DFT results

perturbation theory (r2SCAN) predicts that Pb3(AsO4)2 (trilead diarsenate) (space group C2/c, No. 15) has an electronic permittivity, as AMSET was given it of 4.0.
perturbation theory (r2SCAN) gives ZnBeGe2N4 (space group Pc) (temperature: 900, bands: hse06, carriers: electrons, doping: 19) an electronic permittivity, as AMSET was given it of 5.2.
perturbation theory (r2SCAN) gives CuInSiS4 (space group I-4) an electronic permittivity, as AMSET was given it of 6.3.
perturbation theory (r2SCAN) gives K2Mg3SiP4 (space group Ibam, No. 72) (temperature: 900, bands: hse06, carriers: holes, doping: 19) an electronic permittivity, as AMSET was given it of 5.5.